Computed values

B2GP-PLYP-D3(BJ)//ωB97X-D3(BJ) predicts that the gas-phase electron-impact dissociative ionization IrF(CO)3 + e⁻ → CO⁺ + IrF(CO)2 + 2e⁻ (remark: not checked against measurements) has an Eth (thermochemical, 0 K) of 15.45 eV.
CCSD(T)//ωB97X-D3(BJ) gives the electron-induced heterolytic cleavage SiHBr2I → SiHBr2⁺ + I⁻ in the gas phase (remark: not checked against measurements) an Eth (thermochemical, 0 K) of 7.70 eV.